First-principles data

## slab model of the monoclinic HfO2 (010) surface (P21/c, free-standing, 6 cation layers), O → 2 Cl substitution, 1 per 26 Å² on each side
r2SCAN+rVV10 results
remark: not checked against measurements
mean bond length of surface oxygen with 3 cation neighbours: 2.06 Å
⟨q_Bader⟩ of surface O_3c: -1.31 e
mean bond length of surface oxygen with 4 cation neighbours: 2.21 Å
⟨q_Bader⟩ of surface O_4c: -1.35 e

## cubic Al3Sc (space group Pm-3m), aluminum antisite on the scandium site (Al_{Sc})
LAK + defect scattering theory results
remark: not checked against measurements
residual resistivity per atomic percent in the dilute limit: 12.6 μΩ cm per at.%

## gaseous Si(nPr)Cl3, name: trichloro(propyl)silane
binary-encounter-Bethe (BEB) theory on Hartree-Fock orbitals with an ωB97M-V threshold results
remark: not checked against measurements
peak electron-impact total ionization cross section (TICS): 19.1 Å²
electron kinetic energy at the ionisation cross-section peak (E_peak): 73 eV

## a-InGaZnO (In:Ga:Zn = 10:1:1), In atom (bonded to 6 O; 3.80 Å from the defect) at an O vacancy (charge +2; the missing O was bonded to 3 In and 1 Zn; nearest metals Zn at 2.1 Å, In at 2.2 Å, In at 2.3 Å, In at 2.3 Å and Ga at 3.4 Å)
LAK on r2SCAN geometries results
remark: such values missed their lab check, which had only other elements; a learned potential made the glass
C_Q (e²qQ/h) of ¹¹⁵In: 213 MHz

## tetragonal VAl3 (211) surface (space group I4/mmm), outer planes as cut: Al/Al/V/Al at depths of 0.0/0.4/0.8/1.2 Å, axes: 3.8 × 3.8 × 8.3 Å
RPBE//rev-vdW-DF2 results
remark: not checked against measurements
work function φ: 4.38 eV

## one Fe atom on free-standing monolayer 1H-MoTe2 with two Te vacancies, one in each face and as close as they can be, at the transition state for passing through
r2SCAN+rVV10 results
distance from the sheet's mid-plane: 1.43 Å
Fe Bader charge: 0.25 e
local magnetic moment on the Fe atom from Hirshfeld partitioning: 2.87 μB
total magnetic moment: 2 μB
shortest Fe-Mo distance: 2.43 Å
shortest Fe-Te distance: 2.60 Å

## the gas-phase dissociation SnHCl2⁺ → SnHCl⁺ (rearranged) + Cl
ωB97M-V//ωB97X-D3(BJ) results
remark: not checked against measurements
dissociation energy at 0 K: 2.73 eV

## gas-phase reaction Cu(hfac)(cod) → Cu(hfac) + cod, cod: 1,5-cyclooctadiene, hfac: hexafluoroacetylacetonate
PBE0-D3(BJ) results
remark: not checked against measurements
ΔH_rxn at 298 K: 183.1 kJ/mol
ΔrS(298 K, 1 bar): 185 J/(mol K)

## SiOCN glass (H atomic fraction 11%, model stoichiometry Si40O40N18C10H14), reaction Si-C + H2O → Si-OH + H-C of one molecule with one Si-C bond, lowest among the bonds of this kind examined
r2SCAN on r2SCAN+rVV10 geometries results
remark: barely checked against measurements; the glass is a bond-switching model; probably about 0.2 eV too low, to judge by coupled cluster on molecules
transition state energy ETS (referenced to the free gas and pristine glass): 0.60 eV

## hexagonal La2Ni2I (space group P-6m2), relaxed using the r2SCAN functional
LAK + Boltzmann transport with a constant relaxation time results
remark: the same calculation in r2SCAN missed its lab check on Hall coefficients for a constant mean free path; without dispersion, so weakly bound layers or chains may lie too far apart; the mean Hall coefficient's sign depends on the scattering that is assumed; so anisotropic that a polycrystal's value can lie far from the mean
ordinary Hall effect (OHE) coefficient in a weak a-axis magnetic field at 295 K (negative for electrons): -2.89 ×10⁻¹⁰ m³/C
RH (ordinary, B → 0, B ∥ c, T = 295 K, negative if electron-like): 10.4 ×10⁻¹⁰ m³/C
ordinary RH at 295 K (low-field limit, directional average, negative if electron-like): 1.54 ×10⁻¹⁰ m³/C

## c-Si, fluorine interstitial adjacent to a carbon interstitial (F_{i}–C_{i}), q = 0, point group Cs
r²SCAN results
F–Si bond length at the defect (64-site supercell, single k-point): 1.652 Å
⟨d(C–Si)⟩ (defect C, 2 neighbors, 64-site cell, 1 k-point): 1.813 Å
total spin magnetic moment: 1 μB

## amorphous InGaZnO4, O atom (bonded to 2 Ga and 1 Zn; 3.28 Å from the defect) at an O vacancy holding one H (charge -1; as H on metal; the missing O was bonded to 1 Ga and 2 Zn; nearest metals Ga at 1.8 Å, Zn at 2.1 Å, In at 2.5 Å, Zn at 3.0 Å and Zn at 3.4 Å)
LAK on r2SCAN geometries results
remark: such values missed their lab check; a learned potential made the glass; metals trap two of the electrons, and in HSE06 such forms are almost never as stable as charge +1; includes a lasting rearrangement of the glass
¹⁷O quadrupolar coupling constant C_Q: 4.45 MHz

## amorphous Al2O3 with 7.2×10¹⁴ OH/cm², reaction O-H* + MoCl5 → O-MoCl4* + HCl at a full inhibitor layer of butylphosphonic acid (bound by BuPO3H2 + OH* → PC4H10O3* + H2O; 5.4 per nm²), less one molecule per cell,, 1.11 nm² periodic slab model
HSE06-D3(BJ)//r2SCAN+rVV10 results
remark: not checked against measurements; one patch of a glass that a learned potential made; the reference layer relaxed to a lower form; the slab has a lower form
E(separated products) − E(separated reactants): -0.17 eV

## B-Ta2O5, germanium substituting for tantalum (Ge_{Ta})
r2SCAN with HSE06 band edges results
remark: a charge may not be stable; a further charge may be stable; this method missed its lab check
lowest value of q among the stable charge states: -3 e

## bare RuAl(110), Si atom (in ISi; bonded to I, and to 2 Ru of the surface) of reacted SiI4 (split into ISi (on Ru) and 3 × I (on Ru)), coverage 1.00 per nm²
r2SCAN on r2SCAN+rVV10 geometries results
remark: other products may be lower
ground-state Bader charge of Si: 0.93 e
Bader charge on core-ionised Si, counting the hole's positive charge: -0.19 e
core-hole-induced increase in the adsorbate's Bader electron count (overestimates CT): 1.74

## cubic BP (space group F-43m), substitutional Bi solute on the P site at a coherent (111) twin boundary, rotational twin, charge state 0
r2SCAN (VASP) results
minimum Bi–B separation for the site nearest the fault plane: 2.224 Å
Bi off-site displacement (site nearest the fault plane): 0.02 Å
bismuth Bader net charge away from the fault (bulk-like site): 0.4 e
shortest nearest-neighbour distance d(Bi–B) at a site remote from the fault: 2.221 Å
off-center displacement of Bi far from the fault: 0.00 Å
V_rel (far from the fault): 13.9 Å³

## amorphous SiO2 with 4.1×10¹⁴ OH/cm², MoO2Cl2 adsorbed on a full inhibitor layer of 1,3-dimethylimidazol-2-ylidene (bound by IMe + H* → C5H9N2*; 0.7 per nm²), 1.45 nm² periodic slab model
transition-state theory on ωB97M-V//r2SCAN+rVV10 results
remark: not checked against measurements; one patch of a glass that a learned potential made; the slab has a lower form; with estimated vibrations
Arrhenius activation energy of molecular desorption at 400 °C: 1.51 eV
log10 k_des (k_des in s⁻¹) for desorption of the intact molecule at 250 °C: 3.0
log10 k_des (k_des in s⁻¹) for desorption of the intact molecule at 400 °C: 6.2
log10 k_des (k_des in s⁻¹) for desorption of the intact molecule at 550 °C: 8.3

## excess hydrogen atom in a-Ta36Si14N50, in one cell, at the most stable site, with nearby atoms Ta 1.85, Ta 1.86, N 2.39 Å away, without zero-point energy
r²SCAN results
remark: not checked against measurements; a learned potential made the glass
ΔE_sol per atom from H2(g) at the lowest-energy site: -0.84 eV

## the gas-phase dissociative ionization e⁻ + CF3CH2CH3 → CF3⁺ + C2H5 + 2 e⁻, parent molecule: 1,1,1-trifluoropropane
CCSD(T)//ωB97X-D3(BJ) results
reaction threshold energy from thermochemistry at 0 K: 13.38 eV

## cubic Al2Ca (space group Fd-3m), randomly distributed Al vacancies, defect-to-lattice-site ratio 5.9:100, corresponding to 9% of the aluminum positions
LDA on PBEsol geometries results
density of states at the Fermi level: 0.54 states/(eV atom)

## fragmentation of gaseous IrO2(OH)2⁺ to IrO(OH)2⁺ and a neutral O atom
ωB97M-V//ωB97X-D3(BJ) results
remark: not checked against measurements; unsure, as CCSD(T) disagrees
dissociation energy at 0 K: 2.72 eV

## aqueous cleavage of the Ge-O bond of GeH2(GeH3)-OH (a cluster model of germanium) by HF2⁻, extra explicit waters: 3, etchant: 1 M, mechanism: associative
LC-ωPBE-D3(BJ)/SMD//B3LYP-D4 results
remark: this method missed its lab check; rough, as its top isn't a saddle
Gibbs free energy barrier at 25 °C (largest rise from the reactants or any preceding minimum): 55.7 kJ/mol
log10 of the Eyring rate constant per bond (s⁻¹) at 25 °C and 1 M etchant: 3.0

## I/TiN(100) adlayer system with atomic I on the mixed N/Ti termination, periodic surface cell of 1.07 square nanometres
RPBE//rev-vdW-DF2 results
remark: not checked against measurements
mean energy of formation per adsorbate from I2(g) at 0.9 per nm²: -1.56 eV
mean energy of formation per adsorbate from I2(g) at 1.9 per nm²: -1.43 eV
mean energy of formation per adsorbate from I2(g) at 2.8 per nm²: -1.33 eV
mean energy of formation per adsorbate from I2(g) at 3.7 per nm²: -1.21 eV
mean energy of formation per adsorbate from I2(g) at 4.7 per nm²: -1.08 eV
mean energy of formation per adsorbate from I2(g) at 5.6 per nm²: -0.99 eV

## the reaction CH3CH* + O* → CH2CH* + OH* on Mo(111)
rev-vdW-DF2 results
length of the breaking C-H bond in the transition state: 1.44 Å
dTS(H-O), forming bond: 1.20 Å
modulus of the imaginary harmonic frequency of the transition structure on a rigid slab: 1442 cm⁻¹
Bader charge on the adsorbate in the transition state (net): -1.59 e
ΔZPE‡ (forward): -0.13 eV